Computed values

CsO<sub>4</sub>Br in I4<sub>1</sub>/amd, (001) slab, 18.5 Å film by HSE → electron affinity χ 2.70 eV
HgZnSe<sub>2</sub> in Pna2<sub>1</sub>, (100) slab, 3.6 Å film by r²SCAN → electron affinity χ 4.00 eV
KCaAs in P4/nmm, (100) surface, 7.6 Å film by DFT-LDA → electron affinity χ 3.05 eV
Sr<sub>3</sub>SSe<sub>2</sub> in Immm, (010) slab, 6.1 Å film by GGA-PBEsol → electron affinity χ 2.17 eV
Y<sub>2</sub>OBr<sub>2</sub> in C2/m, two-dimensional crystal, 2 layers by r2SCAN+D3(BJ) → electron affinity χ 4.21 eV
PbZnSe2 in P63mc, sheet, 1 layer by r2SCAN-L (remark: doubtful) → electron affinity χ 2.33 eV
Ga<sub>6</sub>P<sub>5</sub>Sb in Cm, (010) slab, 17.6 Å film by r²SCAN → electron affinity χ 4.32 eV
Rb<sub>2</sub>TeO<sub>2</sub>F<sub>4</sub> in C2/m, (110) slab, 20.7 Å film by r2SCAN+D4 → electron affinity χ 2.02 eV
Ga<sub>3</sub>AlPSb<sub>3</sub>, (11-20) thin film, about 8 Å thick (on the ordered crystal's own axes), with Bi for the outermost Sb by HSE → electron affinity χ 3.46 eV
barium orthogermanate in I4/mmm, (001) slab, 6.5 Å film by DFT-LDA → electron affinity χ 1.26 eV
PtOF<sub>2</sub>, Cl incorporated on the F sublattice (2-fold site) in a sheet, 1 in 16 by HSE (remark: doubtful) → electron affinity χ 7.39 eV
CaSb<sub>2</sub>F<sub>12</sub> in P-1, two-dimensional crystal, 1 layer by HISS+SOC → electron affinity χ 4.59 eV
KRhSe<sub>2</sub> in P-3m1, (10-10) slab, 9.9 Å film by WC → electron affinity χ 3.63 eV
La<sub>2</sub>CoAlO<sub>6</sub> in R-3, (11-20) slab, 10.7 Å film by r2SCAN+rVV10 → electron affinity χ 4.44 eV
vanadium dioxide in P-1, (100) slab, 9.2 Å film by r²SCAN → electron affinity χ 6.01 eV
CaAlAsO in P63mc, (11-20) surface, 9.7 Å film by HSE → electron affinity χ 2.19 eV
SrIn2N2 in P63/mmc, (11-20) surface, 3.5 Å film by HSE → electron affinity χ 1.94 eV
Ga<sub>3</sub>N<sub>2</sub>P in Cmc2<sub>1</sub>, (010) slab, 8.8 Å film by r²SCAN → electron affinity χ 3.71 eV
Zr<sub>2</sub>S<sub>3</sub>Se in C2/m, two-dimensional crystal, 2 layers by rVV10 → electron affinity χ 5.44 eV
SrY<sub>2</sub>Te<sub>4</sub> in Cmcm, (010) slab, 14.2 Å film by r²SCAN → electron affinity χ 5.19 eV
FrKCl<sub>2</sub> in R-3m, (11-20) slab, 11.7 Å film by PBEsol+SOC → electron affinity χ 1.52 eV
MgHgS<sub>2</sub> in Pna2<sub>1</sub>, (100) slab, 3.5 Å film by HSE → electron affinity χ 3.33 eV
MgCdTe2 in R3m, (11-20) surface, 11.4 Å film by mBEEF → electron affinity χ 3.65 eV
In2AlP3 in Cm, (010) surface, 6.1 Å film by GGA-PBEsol → electron affinity χ 4.95 eV
KNaPH in P3m1, (11-20) slab, 9.9 Å film by HSE → electron affinity χ 1.94 eV
InNbO<sub>3</sub> in R-3, two-dimensional crystal, 2 layers by r2SCAN+rVV10 → electron affinity χ 3.48 eV
cobalt(III) chloride, neutral Co vacancy in a sheet, 32-atom cell by HSE → electron affinity χ 7.44 eV
CuCoS<sub>2</sub> in R-3m, (11-20) slab, 14.9 Å film by HSE → electron affinity χ 4.83 eV
In<sub>4</sub>Se<sub>3</sub>S, two-dimensional crystal by r²SCAN (remark: doubtful) → electron affinity χ 4.34 eV
CdNiF4 in Cmmm, (010) surface, 10.4 Å film by LDA+U → electron affinity χ 5.46 eV
Y<sub>2</sub>LuScO<sub>6</sub> in P2<sub>1</sub>/c, (001) slab, 8.6 Å film by HSE03 → electron affinity χ 2.23 eV
Sb<sub>3</sub>AsSe<sub>6</sub> in P2<sub>1</sub>/m, two-dimensional crystal, 2 layers by HISS → electron affinity χ 4.34 eV